First-principles data

hexagonal MoTa2N3 (P-6) / PBE / ρ: 12.16 g/cc / mean nearest-neighbor separation: 2.077 Å / a-axis length: 5.203 Å / c lattice constant: 2.911 Å / average distance from the Mo site to its 6 nearest neighbors: 2.173 Å
trigonal CuPtCo (P3m1) / PBE (remark: not the ground state) / ρ: 13.35 g/cc / mean nearest-neighbor separation: 2.568 Å / a-axis length: 2.675 Å / c lattice constant: 6.375 Å / average distance from the Pt site to its 12 nearest neighbors: 2.675 Å
tetragonal Ni9NbTaTi (P4mm) / PBE / ρ: 9.594 g/cc / mean nearest-neighbor separation: 2.573 Å / a-axis length: 3.660 Å / c lattice constant: 10.98 Å / average distance from the Ni site to its 12 nearest neighbors: 2.588 Å
tetragonal InBiN2 (P4/mmm) / PBE / ρ: 9.543 g/cc / mean nearest-neighbor separation: 2.474 Å / a-axis length: 3.517 Å / c lattice constant: 4.948 Å / average distance from the Bi site to its 6 nearest neighbors: 2.483 Å
trigonal Au2CoFe3 (P3m1) / PBEsol / ρ: 12.72 g/cc / mean nearest-neighbor separation: 2.533 Å / a-axis length: 2.708 Å / c lattice constant: 12.76 Å / average distance from the Au site to its 12 nearest neighbors: 2.795 Å
rhombohedral InCuBr4 (R-3m) / PBEsol / ρ: 5.193 g/cc / mean nearest-neighbor separation: 2.360 Å / a-axis length: 5.687 Å / c lattice constant: 17.05 Å / average distance from the Br site to its first coordination shell: 3.059 Å
rhombohedral ordered LaGa0.5In0.5O3 (R-3) / LDA / ρ: 7.465 g/cc / mean nearest-neighbor separation: 2.056 Å / a-axis length: 5.670 Å / c lattice constant: 13.38 Å / average distance from the In site to its 6 nearest neighbors: 2.116 Å
NaTl-type GaLi / PBEsol / ρ: 4.258 g/cc